Calculated properties

r2SCAN predicts that an O atom (bonded to 1 In and 3 Zn; 3.75 Å from the defect) at interstitial H (charge +1; as a hydroxyl; nearest metals Zn at 2.4 Å, Zn at 2.4 Å, Ga at 2.7 Å, In at 2.9 Å and Zn at 3.4 Å) in InGaZnO4 (amorphous, low density, 4.75 g/cm³) (remark: such values missed their lab check; a learned potential made the glass) has a C_Q (e²qQ/h) of ¹⁷O of -2.57 MHz and an electric-field-gradient (EFG) asymmetry η of 0.46.
r2SCAN-D4//ωB97X-D3(BJ) gives the gas-phase dissociative ionization e⁻ + SiF3(StBu) → SiF3 + StBu⁺ (rearranged) + 2 e⁻ (remark: not checked against measurements) a thermochemical threshold at 0 K of 10.14 eV.